LAK on r²SCAN geometries gives an O atom (bonded to 1 In and 2 Ga; 2.71 Å from the defect) at an O vacancy (charge 0; the missing O was bonded to 3 In and 1 Ga; nearest metals Ga at 1.6 Å, In at 2.1 Å, In at 2.6 Å, In at 2.6 Å and Ga at 3.6 Å) in In-Ga-O in the amorphous phase (In:Ga at. ratio 1:1) (remark: such values missed their lab check; a learned potential made the glass) a ¹⁷O QCC (C_Q) of 4.62 MHz. LAK on r²SCAN geometries predicts that an O atom (bonded to 2 In and 2 Zn; 3.20 Å from the defect) at an O vacancy (charge +2; the missing O was bonded to 1 Ga and 3 Zn; nearest metals Zn at 1.7 Å, Ga at 2.3 Å, Ga at 2.6 Å, Zn at 2.8 Å and Zn at 2.8 Å) in amorphous indium gallium zinc oxide with an atomic ratio of In:Ga:Zn = 1:3:6 (remark: such values missed their lab check; a learned potential made the glass; includes a lasting rearrangement of the glass) has a ¹⁷O QCC (C_Q) of 1.73 MHz.